Calculated properties

Within PBEsol, the (11-20) surface plane of hexagonal CsZnAs (P-6m2) (4.2 Å film) is found to have an electron affinity (EA) of 1.70 eV.
Pd15AuIn4 (P4/mmm) was studied in r2SCAN+SOC, where its N(E) within ~0.4 eV of EF equals 0.760 states/eV per atom.
rhombohedral CaLaPTe (R3m) was studied in LDA, where its hole eff. mass (directional harmonic avg.) equals 0.321 m_0.
Within r2SCAN, the (10-10) surface plane of hexagonal Zr3Au3Cu2 (P-62m) (17.8 Å film) is found to have a N(E) within ~0.2 eV of EF of 0.870 states/eV per atom.
An Ag-for-Au substitution in orthorhombic V5Au (Cmmm) (1 in 4) was studied in LDA (remark: doubtful: it includes the strain energy of another functional's geometry), where its substitution energy equals 1.11 eV.
Within optPBE-vdW, a Zn-for-Cu substitution in tetragonal TiPt2Cu (P4/mmm) (1 in 8) is found to have a N(E) within ~0.4 eV of EF of 0.510 states/eV per atom.
A (100)-oriented film of BaZrN2 (about 10 Å thick, with Ca for the outermost Ba) was studied in PBEsol, where its ionization potential (IP) equals 3.15 eV.
Within HSE06, the (010) surface of Ru3Pt2Ag (Cm) (8.1 Å film) is found to have an electron work function of 4.59 eV.
Within HSE06, a Ni-for-Cu substitution in monoclinic CoCu2Al4 (C2/m) (1 in 10) is found to have a N(E) within ~0.4 eV of EF of 0.319 states/eV per atom.
Fe substituting for Mg in MgLa2GeO6 (R-3) (1 in 4) was studied in mBEEF, where its total magnetization of the cell equals 4 μ_B and its maximum local spin moment equals 3.616 μ_B.
Within r2SCAN, monoclinic BeZn4Te5 (Cm) is found to have a mean atomic volume of 27.4 Å3/atom.
A S-for-Se substitution (site 2 of 5) in triclinic Cd5ZnSe5Te (P1) (1 in 10) was studied in r2SCAN, where its calculated widest DOS gap near the Fermi level EF equals 1.107 eV and its calculated energy of the lowest unoccupied state relative to the highest occupied state equals 1.107 eV.
The (010) surface plane of orthorhombic Ag3GaAl2 (Pmmn) (8.7 Å film) was studied in PBEsol, where its N(E) within ~0.2 eV of EF equals 0.296 states/eV per atom.
monoclinic YSc2Hf3C3N3 (Cm) was studied in TM, where its N(E) within ~0.4 eV of EF equals 0.128 states/eV per atom.
Within r2SCAN, the (100) surface plane of tetragonal YSc2N3 (P4/nmm) (4.9 Å film) is found to have an electron affinity (EA) of 3.06 eV.
Within r2SCAN, an Al-for-Mg substitution in tetragonal MgNi4P2 (P4_2/mnm) (1 in 4) is found to have a substitution energy of 1.33 eV.
Within vdW-DF2, a neutral N vacancy in trigonal Ti3ZnCN (P-3m1) (48-atom cell, from the pure elements) (remark: doubtful: it includes the strain energy of another functional's geometry) is found to have a formation energy E_f of 3.52 eV.
A neutral Ag vacancy (10-fold site) in orthorhombic Ag6ZnSn2 (Immm) (27-atom cell) was studied in HSE06, where its N(E) within ~0.4 eV of EF equals 0.312 states/eV per atom.
Within r2SCAN, Sb substituting for S in BeCd3S4 (P-43m) (1 in 16) is found to have a total magnetization of the cell of 1 μ_B and a maximum local spin moment of 0.210 μ_B.
monoclinic LiMnF4 (P2_1/c) was studied in HSEsol, where its maximum local spin moment equals 3.446 μ_B.
Within PBEsol, a Ga-for-Pt substitution in rhombohedral CoPtGe4 (R-3m) (1 in 4) is found to have a N(E) within ~0.4 eV of EF of 0.391 states/eV per atom.
rhombohedral Cs3Rb2CuSb2 (R-3m) was studied in BLYP, where its B0 equals 12 GPa.
A Hf-for-Al substitution in hexagonal AlB2 (aluminum diboride) (P6/mmm) (1 in 18) was studied in SevenNet-0 (machine-learned potential), where its substitution energy equals -2.95 eV.
Within r2SCAN, monoclinic BaZn2SiGeO7 (P2_1/m) (remark: doubtful) is found to have a hole eff. mass (directional harmonic avg.) of 2.941 m_0.
Within PET-OMat-S (machine-learned potential), monoclinic VFe5S8 (Pm) is found to have a Debye temperature ΘD from the average sound velocity of 347.8 K.
In2AlAs2Sb (Cm) was studied in HSE12, where its calculated lowest direct band-gap energy E_dir equals 1.048 eV.
tetragonal Cd4MnS4Se (I-4) was studied in PBEsol, where its elastic modulus C33 equals 72.29 GPa, its elastic modulus C44 equals 24.32 GPa, its maximum local spin moment equals 4.128 μ_B, its Poisson's ratio from the Hill-averaged bulk and shear moduli equals 0.373, its aggregate compressional wave velocity VP equals 4.122 km/s and its transverse elastic wave velocity in the polycrystal equals 1.857 km/s.
Within r2SCAN+rVV10, a vanadium-for-Mn substitution in tetragonal ordered Zr0.5Ti1.5Mn (P4/mmm) (1 in 8) is found to have a substitution energy of 0.29 eV.
Within PBEsol, hexagonal Mg3Pt2PdGa3 (P-62m) (remark: doubtful: the cell is unstable against strain in DFT) is found to have an elastic modulus C11 of 132.8 GPa, an elastic modulus C12 of 106.7 GPa, an elastic modulus C13 of 113.7 GPa, an elastic modulus C33 of 61.35 GPa and an elastic modulus C44 of 56.38 GPa.
Within LDA, the (11-20) surface of MgZn3Se3Te (R3m) (10.3 Å film) is found to have an ionization potential (IP) of 5.59 eV.
The (110) surface of Ni5Ge (Cmme) (6.0 Å film) was studied in HSEsol, where its net magnetic moment μ equals 0.66 μB per atom.
Within MS-B86bl, the (110) surface plane of tetragonal Y3Pd2Al (P4/mmm) (7.3 Å film) (remark: doubtful: it includes the strain energy of another functional's geometry) is found to have a γ_surf of 1.07 J/m^2.